Computed values

We ran DFT-PBEsol on tetragonal ZnIn2SnP4 (#121) and found that its ΔE_f is -0.2 eV per atom.

When CrC (Fm-3m) is calculated with DFT-PBEsol, the cell volume per atom is 8 Å3/atom.

When orthorhombic Si2CGe (#25) (uniaxial [010] strain of -2.25%) is calculated with DFT (r2SCAN) (remark: doubtful), the energy difference ΔE with respect to the unstrained lattice is 5.178 meV atom⁻¹.

We ran rev-vdW-DF2 on hexagonal LaPtP (#187) and found that its ΔE_f is -1.4 eV per atom.

We ran DFT (LDA) on monoclinic PdAuZn (#8) ((001) in-plane biaxial strain of -2.25%, no out-of-plane cell relaxation) and found that its calculated bandgap is 0.0 eV.

When hexagonal zirconium disulphide (#186) (uniaxial [11-20] strain of +3%) is calculated with r2SCAN+D3(BJ), the calculated smallest valence-to-conduction band gap at the same k-point is 1.603 eV.

We ran AM05 on MoPt3 (I4/mmm) and found that its ΔE_f is -0.3 eV per atom.

We ran PET-OMat-S (machine-learned potential) on orthorhombic Nb5Pt (#65) and found that its cell volume per atom is 18 Å3/atom.

When cubic CaAu4Sb (#216) (in the SrAu4Sb lattice) is calculated with DFT-PBEsol, the nearest-neighbor distance averaged over all atoms is 2.969 Å and the average nearest-neighbor distance at the 16-coordinate Ca site is 3.333 Å.

We ran vdW-DF-cx on hexagonal VNi5 (#189) and found that its cell volume per atom is 11 Å3/atom.

We ran PET-OMat-S (machine-learned potential) on tetragonal WIr2Ga (#123) and found that its bulk modulus is 254 GPa.

When orthorhombic Hf2ZnGa (#38) is calculated with hybrid DFT (HSE06), the calculated bandgap is 0.0 eV.

When Ti2Ag2C (R-3m) is calculated with BLYP (remark: doubtful: it includes the strain energy of another functional's geometry), the ΔE_f is -0.4 eV per atom.

Experiment gives unstrained SiO2 (tridymite) a refractive index of 1.47 (average). Experiment gives unstrained SiO2 (α-quartz, P3121) an exciton binding energy of 0.6 eV (single crystal, approximate, absorption edge minus first exciton peak). We ran HSE06+BSE on orthorhombic silicon(IV) oxide (#20) (uniaxial [001] strain of +1.5%) and found that its E_b (lowest direct exciton) is 1.343 eV and its index of refraction at 589 nm (excitons included) is 1.550.

We ran hybrid DFT (HSE06) on CdY2Ag (P4/mmm) (-2.4% biaxial strain in the (001) plane) and found that its calculated bandgap is 0.0 eV.

When tetragonal BaTiN2 (#129) is calculated with WC, the lowest Γ-point phonon frequency excluding acoustic modes (imaginary reported as negative) is 82.96 cm⁻¹.